I6 Pb5 S2 (No. 12), 2D sheet, 1L by rVV10 -> E_vac − E_VBM 6.03 eV
KGeO6I (P312), (11-20) surface, 10.1 Å film by r2SCAN+rVV10 -> E_vac − E_VBM 7.04 eV